DFT results

HSE06 gives InAlS2 in Ima2 (remark: doubtful: it includes the strain energy of another functional's geometry) a ΔE relative to I4/mcm of 65.78 meV/atom. LDA predicts that Zr2Sn in P6_3/mmc (remark: doubtful: it includes the strain energy of another functional's geometry) has a ΔE relative to I4/mcm of -56.46 meV/atom.